Simulation summary

formula & space group & theory & theoretical lowest direct bandgap [eV] \\
\hline
lithium orthotitanate & Cmcm & hybrid DFT (HSE06) & 6.53 \\
Hg2AsCl2 & C2/m & hybrid DFT (HSE06) & 2.75 \\